Br₅ClHfRb₂ [I4mm] | rev-vdW-DF2 (remark: doubtful) | hole effective mass (harmonic mean over directions): 1.041 m₀
FeGe₂O₆Zn [R3] | PBEsol+DMFT | theoretical electronic band gap: 2.07 eV
Sc4C3P [R-3m] | PBEsol | softest optical mode frequency at q = 0 (negative if unstable): 116.5 cm-1
AuCaF₅ [P1̄] | HSE06 (remark: doubtful) | hole effective mass (harmonic mean over directions): 4.425 m₀
ordered GaP₀.₅As₀.₅ [P4/mmm] | PET-MAD-S 1.6 (machine-learned potential) | formation energy: -0.01 eV atom⁻¹
Cs2CdZnF6 [Fm-3m] | HLE16 | electron band mass: 0.57 m₀
MgTe [F-43m], -4.5% uniaxial strain along [111] | PBEsol | 50th-percentile optical transition energy: 4.872 eV | strain-induced change in total energy: 8.983 meV/atom | stress along the uniaxial loading direction (positive for tension): -1.789 GPa
AuIn₃Zr₄ [P4/mmm] | PBEsol | softest optical mode frequency at q = 0 (negative if unstable): 54.26 cm-1